Al2InGa3Sb6(0 1 0) slab (Cm), thickness t = 19.7 Å by PBEsol => ionization energy 4.6 eV
PbSn4Se5(1 0 0) slab (I4/mmm), thickness t = 4.2 Å by PBEsol => average nearest-neighbour interatomic distance 2.760 Å, film thickness measured between the outermost atomic centers 2.202 Å, shortest interatomic distance 2.748 Å
ordered Hf0.4Zr0.2Ti0.4N(1 1 0) slab (I4/mmm), thickness t = 6.6 Å by PBEsol => average nearest-neighbour interatomic distance 2.125 Å, film thickness measured between the outermost atomic centers 4.605 Å, shortest interatomic distance 1.988 Å
BiSb3Se3Te3 (Cm), 2D sheet, 2L by PBEsol+D3(BJ) (remark: doubtful) => conduction band minimum below the vacuum level 5.0 eV
zinc-blende InSb (F-43m), (110) surface, 11.5 Å film by rev-vdW-DF2 => ionization energy 4.7 eV; vs expt.: ionisation energy 4.77 eV (single crystal, (110) face, 300 K, p-type, 5e14 cm-3, photoelectric emission)
thoria (I4/mmm), Cl-for-O substitution (Cl_O), 1-in-16 doping, with -2% equibiaxial strain parallel to (001) by r2SCAN+D3(BJ)-ATM => net spin magnetisation per cell 1 μB, highest spin magnetic moment among all atomic sites 0.040 μB
clausthalite (lead(II) selenide), neutral Se-site vacancy (V_Se), Pb-rich limit, 32-atom supercell by PBE => ΔEf 1.1 eV
Ti2HfCN2 (I4/mmm) by PET-MAD-S 1.6 (machine-learned potential) (remark: without LO-TO splitting) => highest Γ-point phonon frequency 617 1/cm
H4Pb2CuO4Br2 (P4mm) by PBE+U => magnetic moment 0.1 μ_B/atom
MnP-type nickel monosilicide(0 0 1) slab (Pnma), thickness t = 5.6 Å by r²SCAN => average DOS within approximately ±0.2 eV of the Fermi level 0.624 states/eV per atom
SnBiSbTe4, 2D sheet by HSE06 => computed band gap Eg 0.9 eV
YBiO4 (I41/amd), Lu-for-Y substitution (Lu_Y), 1/4 substitution by r²SCAN => lattice parameter a 7.284 Å, lattice parameter c 6.986 Å, average nearest-neighbor distance at the 8-coordinate dopant site 2.357 Å, change in average atomic volume -0.919 %
MnZrO3 (R3c) by PBE (remark: not the ground state) => lattice parameter a 5.431 Å, lattice parameter c 14.57 Å, crystal density 5.199 g/cm^3, average nearest-neighbour interatomic distance 2.072 Å, mean Zr–neighbor distance (6 nearest neighbors) 2.126 Å
dhcp aluminum(0001) slab, thickness t = 11.7 Å by WC => computed band gap Eg 0.0 eV; vs expt.: bulk Al (Fm-3m): band gap 0 eV (a metal, no gap)
ordered Sc0.4In0.4Al0.2N (C2/m) by r²SCAN => volume per atom 11 A^3/atom
HgTeWO6(1 0 0) slab (P-421m), thickness t = 5.3 Å by PET-OMAD-S (machine-learned potential) => surface energy σ 0.4 J/m²
ordered AlP0.75Sb0.25 (R3m), neutral Al-site vacancy (V_Al) (site 4 of 4), 32-atom simulation cell by PBE => net spin magnetisation per cell 1.075 μB, highest spin magnetic moment among all atomic sites 0.190 μB
LuGa2AlO6 (R3) by HSEsol => computed largest gap near EF 5.249 eV, computed HOMO-LUMO energy gap ΔEHL 5.249 eV
rock salt barium telluride (Fm-3m) by HSE06 => computed band gap Eg 2.3 eV
tetragonal LaVO4 (I41/amd), (110) surface, 7.9 Å film by HSE06 => computed direct gap Eg,dir 4.421 eV
ZrNi, (001) surface slab, approx. thickness 8 Å, Pt instead of the outermost Ni by revPBE+SOC => work function Φ 4.0 eV
Ge5C3 (Cm), As-for-C substitution (As_C) (site 2 of 3), dopant: As, 11.1% by r²SCAN => average DOS within approximately ±0.4 eV of the Fermi level 0.153 states/eV per atom
BaCa2F6 (P-3m1) by SevenNet-l3i5 (machine-learned potential) (remark: without LO-TO splitting) => highest Γ-point phonon frequency 366 1/cm
CoNi3Si8 (Pm-3m), neutral Si-site vacancy (V_Si), 24-atom simulation cell by LDA => average DOS within approximately ±0.4 eV of the Fermi level 0.254 states/eV per atom
GeBiSbTe4 (R3m), sheet, 1 layer by optB88-vdW (remark: doubtful) => ionization energy 5.2 eV
molybdenum diselenide, neutral Mo-on-Se antisite (Mo_Se) in a sheet, in-plane strain εxx = εyy = -1%, 36 atoms per cell by HSE06@PBE (remark: doubtful) => ionization energy 5.1 eV
TiRuO3 (R3c) by revPBE => hole effective mass mh* harmonically averaged over directions 1.002 mₑ
ordered Cd0.25Hg0.25Zn0.5S (Cm) by r²SCAN (remark: doubtful: it includes the strain energy of another functional's geometry) => enthalpy of formation -0.7 eV per atom
SnSSe (P3m1) by r2SCAN+rVV10 => lattice parameter a 3.748 Å, lattice parameter c 12.20 Å
Cd2Zn3S3Se2 (R3m), (11-20) surface, 5.9 Å film by PBEsol => computed direct gap Eg,dir 2.192 eV
ordered AgIn0.5Ga0.5Se2 (I-4) by PBEsol => volume per atom 26 A^3/atom
hcp Gd (P63/mmc), (0001) surface, 8.5 Å film by PBE (remark: doubtful: it includes the strain energy of another functional's geometry) => surface energy σ 0.9 J/m²